- InAl2Sb3 in Cmc2_1: PET-OMAD-S+D3(BJ) (machine-learned potential) bulk modulus K 52 GPa
- Cu3CoSe4 in P-43m: MACE-MPA-0 (machine-learned potential) bulk modulus K 26 GPa
- Mo2NbTa in P4/mmm: PET-MAD-S 1.6 (machine-learned potential) bulk modulus K 166 GPa
- Co3Mo4 in P6/mmm: GAM bulk modulus K 255 GPa
- AlTiO3 in Pnma: SevenNet-0 (machine-learned potential) bulk modulus K 207 GPa
- InZnScMg in F-43m: PBEsol bulk modulus K 66 GPa
- AuHfN in I4/mmm: MACE-MPA-0 (machine-learned potential) bulk modulus K 143 GPa
- Al3NiPt2 in R3m: HSE06 bulk modulus K 143 GPa
- Zn2PtTa in P4mm: PET-OMat-S (machine-learned potential) bulk modulus K 140 GPa
- Mg4CaBa3P4H4 in I4mm: PET-OMat-S (machine-learned potential) bulk modulus K 39 GPa
- Ga2Nb5TaN2 in Amm2: PBEsol bulk modulus K 225 GPa
- Sc6AsS5 in C2/m: SevenNet-0 (machine-learned potential) bulk modulus K 81 GPa